DFT results

## ScCuIn (space group P31m, No. 157), neutral V_{Cu} defect (next to 6 In and 3 Sc), 27-atom supercell, referenced to the pure elements
OFR2 results
remark: doubtful: it includes the strain energy of another functional's geometry
formation energy E_f: 0.44 eV

## Ti4Zr2C5 (space group R-3m, No. 166), neutral V_{C} defect (5-fold site), 33-atom supercell, referenced to the pure elements
PBEsol results
formation energy E_f: 2.12 eV

## ZnInNO (space group Pmc2_1, No. 26), neutral V_{O} defect, 32-atom supercell, referenced to the pure elements
rMS-RPBEl results
remark: doubtful: it includes the strain energy of another functional's geometry
formation energy E_f: 3.08 eV

## KNaHgTe2 (space group I-4m2, No. 119), neutral Hg_{Te} defect, 25-atom supercell, referenced to the pure elements
HSE06 results
remark: doubtful: it includes the strain energy of another functional's geometry
formation energy E_f: 1.26 eV

## Mo2V2S7Te (space group P3m1), neutral S vacancy (site 6 of 7), 36-atom cell, from the pure elements
r²SCAN+D3(BJ) results
formation energy E_f: 1.63 eV

## MgHgZn4S6 (space group P3m1, No. 156), neutral V_{S} defect (site 2 of 6), 36-atom supercell, referenced to the pure elements
HSE06 results
formation energy E_f: 3.94 eV

## MgMn6P4 (space group P-6m2, No. 187), neutral Mg_{P} defect (6-fold site), 33-atom supercell, referenced to the pure elements
r²SCAN+rVV10 results
formation energy E_f: 3.42 eV

## Ti2MoAl5 (space group P4/mmm, No. 123), neutral Ti_{Al} defect (next to 8 Al and 4 Mo), 32-atom supercell, referenced to the pure elements
rev-vdW-DF2 results
remark: doubtful: it includes the strain energy of another functional's geometry
formation energy E_f: -0.47 eV

## CsGaSe2 (space group C2, No. 5), neutral V_{Ga} defect (site 2 of 2), 32-atom supercell, referenced to the pure elements
PBEsol results
formation energy E_f: 3.73 eV

## Zn3AsBr2I (space group Pm), neutral Br vacancy (3-fold site), 28-atom cell, from the pure elements
PBEsol results
formation energy E_f: 3.72 eV

## MgY4Ga3 (space group P4/mmm, No. 123), neutral V_{Mg} defect, 32-atom supercell, referenced to the pure elements
r2SCAN results
formation energy E_f: 0.29 eV

## MoNi9Ga2 (space group P4/mmm, No. 123), neutral Ga_{Mo} defect, 48-atom supercell, referenced to the pure elements
r²SCAN+SOC results
remark: doubtful: it includes the strain energy of another functional's geometry
formation energy E_f: -1.09 eV

## ordered Ga0.8Al0.2As0.2Sb0.8 (space group Imm2, No. 44), neutral Al_{Sb} defect (site 1 of 4), 30-atom supercell, referenced to the pure elements
SOGGA results
remark: doubtful: it includes the strain energy of another functional's geometry
formation energy E_f: 2.19 eV

## ordered Ge0.375Si0.625 (space group I-42m, No. 121), neutral Ge_{Si} defect (next to 3 Ge and 1 Si), Ge-rich environment, 64 atoms per supercell
HSE06 results
remark: doubtful: it includes the strain energy of another functional's geometry
formation energy E_f: 0.01 eV

## CdZn5Te6 (space group R3), neutral Te vacancy (site 1 of 4), 24-atom cell, from the pure elements
PET-MAD-S 1.6 (machine-learned potential) results
formation energy E_f: 3.04 eV

## Ge5Se6 (space group C2/m), neutral Ge vacancy (site 1 of 3), 33-atom cell, Ge-rich
PET-OMat-S (machine-learned potential) results
formation energy E_f: 1.27 eV

## LiSr2RuO6 (space group Fm-3m), neutral Ru-on-Li antisite, 40-atom cell, from the pure elements
OFR2 results
remark: doubtful: it includes the strain energy of another functional's geometry
formation energy E_f: 0.31 eV

## ordered LaNi2Ge0.5Si1.5 (space group P-4m2, No. 115), neutral Ge_{Si} defect (4-fold site), 30-atom supercell, referenced to the pure elements
r2SCAN results
formation energy E_f: 0.17 eV

## In6AlP6Sb (space group R3m, No. 160), neutral V_{P} defect (site 3 of 6), 42-atom supercell, referenced to the pure elements
r²SCAN+rVV10 results
remark: doubtful: it includes the strain energy of another functional's geometry
formation energy E_f: 2.46 eV

## CrAl (space group P4/nmm, No. 129), neutral V_{Al} defect, Al-rich environment, 32 atoms per supercell
MACE-MPA-0 (machine-learned potential) results
formation energy E_f: 1.63 eV

## CrHfCN (space group P3m1, No. 156), neutral V_{Cr} defect (site 3 of 3), 48-atom supercell, referenced to the pure elements
PET-OMat-S (machine-learned potential) results
formation energy E_f: 3.10 eV

## In3N2P (space group P1, No. 1), neutral P_{i} defect, 24-atom supercell, referenced to the pure elements
r2SCAN results
formation energy E_f: 2.42 eV

## In2Ga4Te5Se, neutral Se_{Te} defect (site 5 of 5) in a sheet, 36-atom supercell, referenced to the pure elements
LDA results
remark: doubtful: it includes the strain energy of another functional's geometry
formation energy E_f: -0.29 eV

## ScPd5S (space group P4/mmm), neutral Sc-on-Pd antisite (12-fold site), 28-atom cell, from the pure elements
r2SCAN results
formation energy E_f: 0.27 eV

## Ge5Te6 (space group C2/m, No. 12), neutral V_{Te} defect (site 2 of 3), Ge-rich environment, 33 atoms per supercell
r²SCAN+rVV10 results
remark: doubtful: it includes the strain energy of another functional's geometry
formation energy E_f: 0.58 eV

## MgCd5S2Se4 (space group R3, No. 146), neutral V_{S} defect (next to 4 Cd), 24-atom supercell, referenced to the pure elements
r²SCAN+D3(BJ)-ATM results
formation energy E_f: 3.31 eV

## Rh3CuAl2 (space group P4/mmm, No. 123), neutral V_{Rh} defect (14-fold site), 24-atom supercell, referenced to the pure elements
PBEsol results
formation energy E_f: 2.16 eV

## Hf2TaGe6 (space group C222, No. 21), neutral V_{Ge} defect (next to 5 Ge, 4 Hf and 1 Ta), 36-atom supercell, referenced to the pure elements
MACE-MPA-0 (machine-learned potential) results
formation energy E_f: 1.45 eV

## CsLiMnTe2 (space group I-4m2), neutral Mn interstitial, 45-atom cell, from the pure elements
PBEsol results
remark: not the ground state
formation energy E_f: 2.14 eV

## TaNi6Zn (space group P4/mmm, No. 123), neutral V_{Ta} defect, 32-atom supercell, referenced to the pure elements
MACE-MPA-0 (machine-learned potential) results
formation energy E_f: 3.70 eV

## Ga2AlN2As (space group Pm), neutral As interstitial, 24-atom cell, from the pure elements
r²SCAN+D4 results
formation energy E_f: 5.22 eV

## Ru2Ni5Ge2Si2 (space group P3m1, No. 156), neutral Ru_{Si} defect (11-fold site), 33-atom supercell, referenced to the pure elements
r2SCAN results
formation energy E_f: 2.64 eV